DFT results

the gas-phase ion-pair formation e⁻ + SiHMe2Cl → SiMe2Cl⁺ + H⁻ + e⁻ / r2SCAN-D4//ωB97X-D3(BJ) (remark: not checked against measurements) / thermochemical threshold energy at 0 K 9.89 eV
dissociative electron attachment to gas-phase InClI2 yielding I⁻ and InClI / ωB97M-V//ωB97X-D3(BJ) (remark: not checked against measurements) / thermochemical threshold energy at 0 K -0.40 eV